Computed values

Compound	Symmetry	Case	Functional	Remark	Result
Sc3Fe2Cu6Ni	R-3m	-	PBEsol	-	density of states within about 0.4 eV of the Fermi level 0.793 states/eV per atom; spin polarisation near the Fermi level -21.87 %; largest spin moment on one atom 2.232 μB
HfZrTi2Nb4Ge4	Amm2, #38	-	vdW-DF2	-	density of states within about 0.4 eV of the Fermi level 0.572 states/eV per atom
CrNi2Sn	Pm-3m, #221	-	MS-PBEl	not the ground state	density of states within about 0.4 eV of the Fermi level 0.579 states/eV per atom; spin polarisation near the Fermi level 28.97 %; largest spin moment on one atom 2.666 μB
Hf2Ta6SiGe3	C2, #5	-	r²SCAN+rVV10	-	density of states within about 0.4 eV of the Fermi level 0.524 states/eV per atom
Y4In2O	P21/m, #11	under biaxial strain of +1% in the (001) plane	SOGGA11	-	density of states within about 0.4 eV of the Fermi level 0.581 states/eV per atom
PtAlO4	I41md, #109	-	OFR2	-	density of states within about 0.4 eV of the Fermi level 0.453 states/eV per atom
Pd2Bi	Cmc21, #36	at the lattice parameters of Pd2Sb	HSE06	-	density of states within about 0.4 eV of the Fermi level 0.231 states/eV per atom
Ta3WAl12	Immm	+3% biaxial strain in the (001) plane	mBEEF	-	density of states within about 0.4 eV of the Fermi level 0.297 states/eV per atom
Pd3Bi2Se2	C2/m, #12	uniaxially strained by +1.5% along [001]	PBEsol	-	density of states within about 0.4 eV of the Fermi level 0.343 states/eV per atom; energy relative to the unstrained cell 0.572 meV/atom; uniaxial stress, positive in tension 0.654 GPa
IrO2	Pa-3	+1.5% biaxial strain in the (001) plane	mBEEF	-	density of states within about 0.4 eV of the Fermi level 0.634 states/eV per atom
Ca4Co3Ir3Pb2	R-3m, #166	under biaxial strain of +2% in the (0001) plane	vdW-DF	-	density of states within about 0.4 eV of the Fermi level 0.995 states/eV per atom; spin polarisation near the Fermi level -39.68 %; largest spin moment on one atom 1.383 μB
VPtS3Se	P3m1, #156	magnetic moments reversed on every other (0001) plane	r²SCAN+D3(BJ)	-	density of states within about 0.4 eV of the Fermi level 0.351 states/eV per atom; largest spin moment on one atom 1.323 μB; energy relative to the ferromagnetic start -1.14 meV per V atom
Sr3W2N6	I4/mmm	on the lattice of Ca3W2N6	PBEsol	-	density of states within about 0.4 eV of the Fermi level 0.102 states/eV per atom
In5SbS4Te5	P3m1, #156	at the lattice parameters of Bi5SbS4Te5	r²SCAN+D3(BJ)	-	density of states within about 0.4 eV of the Fermi level 0.265 states/eV per atom
ScFeGe	I4/mmm, #139	spin-paired calculation	PBEsol	-	density of states within about 0.4 eV of the Fermi level 0.624 states/eV per atom; energy relative to the ferromagnetic start 1.02 meV per Fe atom
Y5HfN6	C2/m, #12	P = 10 GPa	MS0	-	density of states within about 0.4 eV of the Fermi level 0.115 states/eV per atom
IrNi3Au6Al2	P3m1, #156	-	PBEsol	-	density of states within about 0.4 eV of the Fermi level 0.672 states/eV per atom
Pt5Se8Te2	P3m1	-	LDA	-	density of states within about 0.4 eV of the Fermi level 0.322 states/eV per atom
W3TaSe8	P-6m2, #187	-	GFN1-xTB (tight binding)	-	density of states within about 0.4 eV of the Fermi level 0.336 states/eV per atom
Magnéli phase Ti9O17	-	biaxially strained by +2% in the (010) plane, cell otherwise fixed	HISS	-	density of states within about 0.4 eV of the Fermi level 0.299 states/eV per atom
LaCu2AsP	Fmm2, #42	-	AM05	-	density of states within about 0.4 eV of the Fermi level 0.371 states/eV per atom
Sn5S6	R-3m, #166	-	r²SCAN+rVV10	-	density of states within about 0.4 eV of the Fermi level 0.378 states/eV per atom
SrMnIrAs2	F222	+1.6% uniaxial strain along [001], other dimensions held	PBEsol	-	density of states within about 0.4 eV of the Fermi level 0.532 states/eV per atom; largest spin moment on one atom 2.494 μB; energy relative to the unstrained cell 1.228 meV/atom; uniaxial stress, positive in tension 1.381 GPa
Ta3W6Mo2	C2/m, #12	-	HSEsol	-	density of states within about 0.4 eV of the Fermi level 0.356 states/eV per atom